Calculated properties

crystal & case & functional & remark & result \\
\hline
bare Ge(100) p(2×2) surface with tilted dimers & Al atom (in AlCl2; bonded to 2 Cl, and to 2 Ge of the surface) of the adsorbed product of the step AlCl3 → AlCl2* + Cl*, at a coverage of 0.78/nm² & PBEsol ΔSCF on r2SCAN+rVV10 geometries & its lab check passed, but had no case like this; its calibration, in a metal, may not carry over; the product may have lower forms & Al 2p3/2 core-level binding energy (CLBE, from the surface's pre-adsorption vacuum level, aligned to one measured peak) 78.18 eV \\
(0001) surface of AlN with three fluorine atoms for every four outermost aluminum atoms & surface Al atom (bonded to 3 N, and to F of the adsorbate; 4.4 Å below the adsorbate-free surface's top heavy atom) beside reacted CF2 (split into C (on Al and N) and 2 × F (on Al)), at a coverage of 1.00/nm² & PBEsol ΔSCF on r2SCAN+rVV10 geometries & its lab check passed, but had no case like this; the slab has an unscreened polarization field; the slab's own field lowers the top's lines by roughly 0.55 eV against the substrate's; its calibration, in a metal, may not carry over; other products may be lower & Al 2p3/2 core-level binding energy (CLBE, from the surface's pre-adsorption vacuum level, aligned to one measured peak) 80.54 eV \\
pristine Al(111) & surface Al atom (bonded to 7 Al, and to O of the adsorbate; 0.3 Å above the adsorbate-free surface's top heavy atom) beside intact adsorbed RuO4, at a coverage of 0.91/nm² & RPBE ΔSCF on r2SCAN+rVV10 geometries & its lab check passed, but had no case like this; at best metastable, as a reacted form is lower & binding energy of the Al 2p3/2 photoemission line (zero at the Fermi level, calibrated using one measured line) 72.78 eV; ΔE_B(Al 2p3/2) relative to the substrate line 0.13 eV \\
clean α-Al2O3(1-102) & surface Al atom (bonded to 5 O, and to O of the adsorbate; 0.2 Å below the adsorbate-free surface's top heavy atom) beside intact adsorbed EtOH, at a coverage of 0.82/nm² & HSE06 ΔSCF on r2SCAN+rVV10 geometries & its calibration, in a metal, may not carry over & Al 2p3/2 core-level binding energy (CLBE, from the surface's pre-adsorption vacuum level, aligned to one measured peak) 79.21 eV \\
Si0.5Ge0.5(100)(2×1) surface with one chlorine atom bonded to each end of every dimer & Al atom (in C4H10AlO; bonded to O and C, and to Cl of the surface) of reacted AlMe2(OiPr) (split into C4H10AlClO (with Cl from the slab, with no bond to the surface) and CH3 (on Ge)), at a coverage of 0.82/nm² & PBEsol ΔSCF on r2SCAN+rVV10 geometries & its lab check passed, but had no case like this; one random arrangement of the alloy; its calibration, in a metal, may not carry over; other products may be lower & Al 2p3/2 core-level binding energy (CLBE, from the surface's pre-adsorption vacuum level, aligned to one measured peak) 79.46 eV \\
amorphous Si3N4 surface with F and NH densities of 4.3 and 4.3 nm⁻², respectively & Al atom (bonded to 3 Cl, and to N of the surface) of intact adsorbed AlCl3, at a coverage of 0.86/nm² & r2SCAN ΔSCF on r2SCAN+rVV10 geometries & its lab check passed, but had no case like this; one small patch, and a learned potential made the glass; the surface is metastable, as it has a lower form; its calibration, in a metal, may not carry over & Al 2p3/2 core-level binding energy (CLBE, from the surface's pre-adsorption vacuum level, aligned to one measured peak) 79.61 eV \\